DFT results

We ran RPBE on regular Al–O bond near the interface between amorphous InGaZnO4 and amorphous Al2O3 on top of it (0.3 Å into the amorphous InGaZnO4 from interface 1, total charge 0, reaction: among the atoms of Al-O + H2, a step that breaks In-O, Zn-O, Zn-O and H-H and forms Zn-O, Zn-H, Zn-O and O-H) (remark: one path at one site in one model; a more direct path may be much lower; not checked against measurements) and found that its energy of the transition state relative to the neutral site alone and H2 in the gas is 2.51 eV. When a regular Si-Si bond near the interface of SiO2 on Si0.5Ge0.5(001) strained to Si (1.6 Å into the Si0.5Ge0.5 from interface 1, total charge 0, reaction: Si-Si + H2 → Si-H + H-Si) is calculated with HISS (remark: one path at one site in one model; not checked against measurements), the energy of the transition state relative to the neutral site alone and H2 in the gas is 2.68 eV and the energy of the final state relative to the neutral site alone and H2 in the gas is 0.77 eV. When oxygen vacancy near the Si4O5N2/Si(001) interface (0.8 Å into the amorphous Si4O5N2 from interface 1, total charge 0, reaction: among the atoms of Si-Si + H2, a step that breaks H-H and forms Si-H and Si-H) is calculated with HISS (remark: one path at one site in one model; a more direct path may be much lower; not checked against measurements), the energy of the transition state relative to the neutral site alone and H2 in the gas is 1.12 eV. We ran RPBE on an O vacancy near the interface of amorphous Al2O3 on amorphous InGaZn4O7 (2.6 Å into the amorphous InGaZn4O7 from interface 2, total charge 0, reaction: the O vacancy + H2 → 2 H on its cations) (remark: one path at one site in one model; not checked against measurements) and found that its energy of the transition state relative to the neutral site alone and H2 in the gas is 2.32 eV and its energy of the final state relative to the neutral site alone and H2 in the gas is 1.23 eV. When V_O near the a-Al2O3/β-Ga2O3(-201) interface (6.0 Å into the β-Ga2O3 from interface 1, total charge 0, reaction: the O vacancy + H2 → 2 H on its cations) is calculated with RPBE (remark: one path at one site in one model; not checked against measurements), the energy of the transition state relative to the neutral site alone and H2 in the gas is 3.20 eV and the energy of the final state relative to the neutral site alone and H2 in the gas is 1.66 eV. We ran r²SCAN on a regular Si-Si bond near the interface of SiO2 on Si(001) (0.2 Å into the amorphous SiO2 from interface 2, total charge 0, reaction: Si-Si + H2 → Si-H + H-Si) (remark: one path at one site in one model; a route with other bond changes is lower; not checked against measurements) and found that its energy of the transition state relative to the neutral site alone and H2 in the gas is 2.72 eV. When a regular In-O bond near the interface of amorphous HfO2 on amorphous In2O3 (0.5 Å into the amorphous In2O3 from interface 1, total charge 0, reaction: among the atoms of In-O + H2, a step that breaks In-O, In-O, In-O, In-O, In-O, In-O and H-H and forms In-O, In-O, In-O, In-H, In-H, In-O, In-O, In-O and O-H) is calculated with r2SCAN+rVV10 (remark: one path at one site in one model; a more direct path may be much lower; not checked against measurements), the energy of the transition state relative to the neutral site alone and H2 in the gas is 1.82 eV. We ran HISS on a regular Al-O bond near the interface of Al2O3 on cation-terminated In0.5Ga0.5As(001) (1.3 Å into the amorphous Al2O3 from interface 1, the upper cation-terminated (001) face of In0.5Ga0.5As against Al2O3, total charge 0, reaction: among the atoms of Al-O + H2, a step that breaks Ga-O, O-Al, O-Al and H-H and forms Ga-H, In-O and O-H) (remark: one path at one site in one model; a more direct path may be much lower; not checked against measurements) and found that its energy of the transition state relative to the neutral site alone and H2 in the gas is 2.27 eV.